* In3Ga4P6As (R3m): r2SCAN meta-GGA (remark: without LO-TO splitting) highest Γ-point phonon frequency 380 cm⁻¹
* K₂LiGaF₆ (Fm3̄m, cubic): DFT (PBEsol) (remark: without LO-TO splitting) highest Γ-point phonon frequency 525 cm⁻¹
* TiAg₂Al (Fm3̄m, cubic): r2SCAN meta-GGA (remark: without LO-TO splitting) highest Γ-point phonon frequency 231 cm⁻¹
* KInS (P2₁/m, monoclinic), +3% biaxial strain parallel to (001): r2SCAN meta-GGA (remark: without LO-TO splitting) highest Γ-point phonon frequency 221 cm⁻¹
* Ga4P3As (P3m1), +1% biaxial strain in the (11-20) plane, other dimensions held: DFT (PBEsol) (remark: without LO-TO splitting) highest Γ-point phonon frequency 364 cm⁻¹
* SrTi2C2 (I4/mmm): HSE06 hybrid DFT (remark: without LO-TO splitting) highest Γ-point phonon frequency 574 cm⁻¹
* ZrF₄ (Fdd2, orthorhombic): DFT (PBEsol) (remark: without LO-TO splitting) highest Γ-point phonon frequency 657 cm⁻¹
* Sc₃SbS₃ (Cm, monoclinic): r2SCAN meta-GGA (remark: without LO-TO splitting) highest Γ-point phonon frequency 401 cm⁻¹
* Y₃Ru₂Ni (P4/mmm, tetragonal): DFT (PBEsol) (remark: without LO-TO splitting) highest Γ-point phonon frequency 216 cm⁻¹
* TiV3CN3 (Pm-3m): HSEsol (remark: without LO-TO splitting) highest Γ-point phonon frequency 638 cm⁻¹
* Pt3Si2 (P-3m1): DFT (PBEsol) (remark: without LO-TO splitting) highest Γ-point phonon frequency 339 cm⁻¹
* KAg2SbSe4 (I-42m): r2SCAN meta-GGA (remark: without LO-TO splitting) highest Γ-point phonon frequency 248 cm⁻¹